- Ga5P4Sb in Cm, neutral Sb-on-Ga antisite (site 4 of 5), 30-atom cell, from the pure elements: DFT-LDA (remark: doubtful: it includes the strain energy of another functional's geometry) formation energy E$_f$ 2.4 eV
- InB$_4$PSb$_4$ in I$\bar{4}$, neutral In$_\text{i}$ center, 30-atom cell, chemical potentials of the pure elements: PET-MAD-S 1.6 (machine-learned potential) formation energy E$_f$ 4.7 eV